DFT results

* ScMo2O6 (scandium molybdenum oxide) [P21/c]: Boltzmann equation in r2SCAN (remark: without scattering by electrons) κL anisotropy (max/min) at 300 K from the r²SCAN phonon BTE 1.22, lowest directional κL at 300 K (r2SCAN) 10.55 W/mK, average lattice thermal conductivity at 300 K from the Boltzmann transport equation with r2SCAN 11.52 W/mK
* CrTaO4 (chromium tantalum oxide) [I41md]: Boltzmann equation in r2SCAN (remark: without scattering by spins) κL anisotropy (max/min) at 300 K from the r²SCAN phonon BTE 1.09, lowest directional κL at 300 K (r2SCAN, phonon BTE) 15.00 W/mK, average lattice thermal conductivity at 300 K (r2SCAN) 15.45 W/mK
* Ga5As3Te3 [Pmm2]: Boltzmann equation in r2SCAN+rVV10 (remark: without scattering by electrons) κL anisotropy (max/min) at 300 K from the r²SCAN phonon BTE 2.33, lowest directional κL at 300 K (r2SCAN, phonon BTE) 4.52 W/mK, isotropically averaged lattice contribution to the thermal conductivity at 300 K (vdW-corrected r2SCAN) 6.71 W/mK
* defect chalcopyrite MnGa2Se4: Boltzmann equation in r2SCAN (remark: without scattering by spins) κL anisotropy (max/min) at 300 K from the r²SCAN phonon BTE 1.42, lowest directional κL at 300 K (r2SCAN, phonon BTE) 5.67 W/mK, average lattice thermal conductivity at 300 K (r2SCAN) 6.46 W/mK